First-principles data

Within PBEsol, Y₃Co₃Sn in Cmcm (remark: doubtful: two programs disagree under PBEsol) is found to have a net moment of 0.17 μB per atom.
MoO₂ (molybdenum dioxide) in Pa3̄ (on the lattice of RuO2) was studied in LAK, where its net moment equals 0.67 μB per atom.